Computed values

[rVV10] In4Ga4S3Se5 (P3m1, #156), neutral gallium vacancy defect (next to 1 In and 3 S), 48-atom cell, from the pure elements: formation energy = 2.22 eV
[r²SCAN] Hf3ZrC2N2 (R3m), neutral Hf vacancy (site 3 of 3), 32-atom cell, from the pure elements: formation energy = 5.35 eV
[r²SCAN] Ag3GaAl2 (Pmmn, #59), neutral silver vacancy defect (site 1 of 2), 24-atom cell, from the pure elements: formation energy = 0.60 eV
[WC] Hf6GeAs2 (P31m, #157), neutral oxygen at an interstitial site, 27-atom cell, from the pure elements (remark: doubtful: it includes the strain energy of another functional's geometry): formation energy = -4.09 eV
[HSE06] Zr3Pd2Zn (P4mm), neutral Zn vacancy, 24-atom cell, from the pure elements (remark: doubtful: it includes the strain energy of another functional's geometry): formation energy = 1.70 eV
[PBEsol] Y2ScInO (P4/mmm, #123), neutral antisite yttrium on the indium sublattice, 30-atom cell, from the pure elements: formation energy = 2.90 eV
[MACE-MPA-0 (machine-learned potential)] Sc2PBi (R-3m, #166), neutral phosphorus vacancy defect, 28-atom cell, from the pure elements: formation energy = 4.02 eV
[PBEsol] α-CaB2H8 (Fddd, #70), neutral native calcium interstitial, 44-atom cell, from the pure elements: formation energy = 0.85 eV